[HSE] yttrium hafnium nitride (Y2Hf2N3) (C2/m), (0 0 1) facet, t_film = 10.9 Å (remark: doubtful: it includes the strain energy of another functional's geometry): surface energy = 1.8 J m-2
[vdW-DF-C09] titanium sulfide (TiS2) (I41/amd): calculated gap between the highest occupied and lowest unoccupied levels = 0.000 eV
[GGA-PBEsol] titanium vanadium carbide (TiVC) (I-4m2): elastic stiffness constant C33 = 283.8 GPa, elastic stiffness constant C44 = 99.46 GPa, Poisson's ratio (Voigt–Reuss–Hill average) = 0.285, vL (polycrystal) = 7.870 km s⁻¹, speed of sound (shear waves, polycrystal) = 4.313 km s⁻¹, Debye temperature ΘD from the average sound velocity = 626.0 K
[AM05] In2Ge2O7 (Fd-3m), Pt substituting for In, 1 in 8: total spin moment ms of the cell = 1 μB, maximum site-projected spin moment = 0.572 μB
[GGA-PBEsol] Mg2Ni3In intermetallic (P63/mmc), (11-20) facet, t_film = 7.6 Å: surface energy = 1.5 J m-2
[HSE] TaMo2CN2 (P-6m2), neutral vacant Ta site (VTa), supercell of 24 atoms: density of states N(E) averaged over approximately EF ± 0.4 eV = 0.233 states/eV per atom
[BEEF-vdW] Sn5Ge8Si (Cm), neutral vacant Ge site (VGe) (site 1 of 8), 42-site supercell, all Δμ = 0 relative to the elemental phases (remark: doubtful: it includes the strain energy of another functional's geometry): formation energy E_f = 0.7 eV
[GGA-PBEsol] TaNi (P4/nmm), (001) surface, 5.8 Å film: surface energy = 3.7 J m-2